First-principles data

Q: What does r2SCAN meta-GGA give for monoclinic K2(O2)F2 (space group No. 14)?
A: The hole mass (along b) is 3.4 m_e and the hole mass (along c) is 3.4 m_e.

Q: What does r²SCAN+rVV10 give for monoclinic C14H8CuN8 (space group No. 9)?
A: The field gradient Vzz (Cu) is -13.8 ×10²¹ V/m², the field gradient's asymmetry (Cu) is 0.62, the quadrupole coupling size (Cu) is 73.3 MHz and the highest NQR line (Cu) is 38.9 MHz.